With PBE+D3(BJ), we obtain for Al2NP (space group P3m1) (+2.4% biaxial strain in the (10-10) plane) an elastic strain energy of 11.60 meV/atom and an average in-plane stress (tensile positive) of 5.344 GPa.